Simulation summary

rev-vdW-DF2 gives the surface reaction AlH(CH3)2F* + TiF3* → Al(CH3)2F* + TiHF3* on the Al-terminated γ-TiAl(110) surface an Al-H bond length in the transition state (breaking bond) of 1.92 Å, a H···Ti distance in the TS geometry (bond making) of 2.31 Å, an absolute value of the transition-state imaginary frequency, frozen slab of 330 cm^-1, a q_Bader(ads) at the TS of -2.59 e and an E_ZPE(TS) − E_ZPE(IS) of -0.02 eV. rev-vdW-DF2 gives the reaction AlH2(N(CH3)2)* → AlH(N(CH3)2)* + H* on Al-terminated θ-CuAl2(001) an Al-H bond length in the transition state (breaking bond) of 2.69 Å, an absolute value of the transition-state imaginary frequency, frozen slab of 584 cm^-1, a q_Bader(ads) at the TS of -1.33 e and an E_ZPE(TS) − E_ZPE(IS) of -0.06 eV. rev-vdW-DF2 predicts that AlH3* → AlH2* + H* on Al/Ni-terminated NiAl(110) has an Al-H bond length in the transition state (breaking bond) of 2.30 Å, an absolute value of the transition-state imaginary frequency, frozen slab of 318 cm^-1, a q_Bader(ads) at the TS of 0.26 e and an E_ZPE(TS) − E_ZPE(IS) of -0.07 eV. rev-vdW-DF2 predicts that AlH3F_ads → AlH2F_ads + H_ads on aluminum-terminated Al3Ti(110) has an Al-H bond length in the transition state (breaking bond) of 2.06 Å, an absolute value of the transition-state imaginary frequency, frozen slab of 131 cm^-1, a q_Bader(ads) at the TS of -1.70 e and an E_ZPE(TS) − E_ZPE(IS) of -0.03 eV. rev-vdW-DF2 predicts that AlHBr2* → AlBr2* + H* on Al/Sc-terminated Al3Sc(111) has an Al-H bond length in the transition state (breaking bond) of 1.90 Å, an absolute value of the transition-state imaginary frequency, frozen slab of 26 cm^-1, a q_Bader(ads) at the TS of -1.12 e and an E_ZPE(TS) − E_ZPE(IS) of -0.04 eV. rev-vdW-DF2 gives AlH3_ads → AlH2_ads + H_ads on aluminum-terminated Al3Ta(110) an Al-H bond length in the transition state (breaking bond) of 2.68 Å, an absolute value of the transition-state imaginary frequency, frozen slab of 376 cm^-1, a q_Bader(ads) at the TS of -1.04 e and an E_ZPE(TS) − E_ZPE(IS) of -0.08 eV. rev-vdW-DF2 predicts that the reaction AlH(iPr-amd)* → Al(iPr-amd)* + H* on Cu(111) (iPr-amd: N,N'-diisopropylacetamidinate) has an Al-H bond length in the transition state (breaking bond) of 2.02 Å, an absolute value of the transition-state imaginary frequency, frozen slab of 222 cm^-1, a q_Bader(ads) at the TS of 0.64 e and an E_ZPE(TS) − E_ZPE(IS) of -0.07 eV. rev-vdW-DF2 predicts that H abstraction from adsorbed AlH3(N(CH3)3), giving AlH2(N(CH3)3)* + H*, on W(110) (remark: it probably has a faster way to split) has an Al-H bond length in the transition state (breaking bond) of 2.06 Å, an absolute value of the transition-state imaginary frequency, frozen slab of 461 cm^-1, a q_Bader(ads) at the TS of 0.11 e and an E_ZPE(TS) − E_ZPE(IS) of -0.05 eV. rev-vdW-DF2 gives AlH(CH3)2* → Al(CH3)2* + H* on Al/Ir-terminated IrAl(110) (remark: it probably has a faster way to split) an Al-H bond length in the transition state (breaking bond) of 3.62 Å, an absolute value of the transition-state imaginary frequency, frozen slab of 520 cm^-1, a q_Bader(ads) at the TS of 0.45 e and an E_ZPE(TS) − E_ZPE(IS) of -0.07 eV. rev-vdW-DF2 predicts that the bond scission of adsorbed AlH3 that gives AlH2* and H* on ruthenium (0001) has an Al-H bond length in the transition state (breaking bond) of 2.51 Å, an absolute value of the transition-state imaginary frequency, frozen slab of 443 cm^-1, a q_Bader(ads) at the TS of 0.63 e and an E_ZPE(TS) − E_ZPE(IS) of -0.07 eV.